Simulation summary

Fe4 Ga1 Sc5 (space group P4/mmm, #123) by PET-OMat-S (machine-learned potential) -> G_VRH 41.39 GPa, aggregate Young's modulus Y (VRH) 105.5 GPa, c11 131.4 GPa, c12 44.89 GPa, c13 51.95 GPa, c33 143.1 GPa
Mo1 Nb1 Se4 (space group P3̄m1, #164), +1.5% uniaxial strain along [11-20] by DFT-LDA -> density of states within about 0.4 eV of the Fermi energy 0.404 states/eV per atom
Bi1 Na1 O6 Sc2 (space group R3, #146) by DFT (PBEsol) -> V/N 12.7 Å³ per atom
OsS2Br12 (space group C2/m) by r2SCAN+rVV10 -> theoretical energy gap 0.51 eV